Calculated properties

Calculations on CdIn4Sb4Se (R3m) with r2SCAN+rVV10 yield an E_form of -0.29 eV per atom.
Calculations on NH4PdCl3 (P-4m2) with r2SCAN meta-GGA yield an E_form of -0.67 eV per atom.
With r2SCAN meta-GGA, we obtain for Rb3P6N11 (P4132) an E_form of -0.76 eV per atom.
With r2SCAN+rVV10, we obtain for Cs3Sc2ThTe6 (C2/m) an E_form of -1.45 eV per atom.
With r2SCAN meta-GGA, we obtain for Ca3PbS4 (Pmmm) an E_form of -2.00 eV per atom.
With r2SCAN meta-GGA, we obtain for Ti4Fe5Zn (P4/mmm) an E_form of -0.14 eV per atom.
Calculations on MnS2 (C2/m) with r2SCAN+rVV10 yield an E_form of -0.80 eV per atom. Experimentally, MnS2 (hauserite, Pa-3) has a formation enthalpy of -223.8 kJ/mol, or -0.7732 eV/atom (298.15 K).
With r2SCAN meta-GGA, we obtain for Gd3Y13O24 (P1) an E_form of -3.84 eV per atom.
With r2SCAN+rVV10, we obtain for Cs2PaOI5 (I4mm) an E_form of -1.81 eV per atom.
Calculations on LaNi2Rh (R-3m) with r2SCAN meta-GGA yield an E_form of -0.36 eV per atom.
Calculations on Ta2NbRu (Fm-3m) with r2SCAN meta-GGA yield an E_form of -0.29 eV per atom.
With r2SCAN meta-GGA, we obtain for Sc13Mg2 (P-1) an E_form of 0.05 eV per atom.
With r2SCAN meta-GGA, we obtain for Ba3TeO6 (R-3) an E_form of -2.41 eV per atom.
Calculations on Mg4AgIn3 (P4/mmm) with r2SCAN meta-GGA yield an E_form of -0.14 eV per atom.
Calculations on CuZnP (C2) with r2SCAN meta-GGA yield an E_form of -0.14 eV per atom.
With r2SCAN meta-GGA, we obtain for LaPdSn4 (Cmcm) an E_form of -0.52 eV per atom.
Calculations on AgPd2S3 (P-3m1) with r2SCAN meta-GGA yield an E_form of -0.32 eV per atom.
Calculations on BaNi2Sn2 (C2/m) with r2SCAN meta-GGA yield an E_form of -0.41 eV per atom.
With r2SCAN+rVV10, we obtain for K3LiU2S6 (C2/m) an E_form of -1.73 eV per atom.
With r2SCAN meta-GGA, we obtain for ErCo5P3 (Pnma) an E_form of -0.79 eV per atom.
Calculations on CaRh2Ga9 (P6/mmm) with r2SCAN meta-GGA yield an E_form of -0.42 eV per atom.
Calculations on Cu2Mn(PO4)2 (P1) with r2SCAN+U yield an E_form of -1.99 eV per atom.
With r2SCAN meta-GGA, we obtain for TbScS3 (Pnma) an E_form of -2.31 eV per atom.
Calculations on LiCuScF6 (P4_2nm) with r2SCAN meta-GGA yield an E_form of -3.18 eV per atom.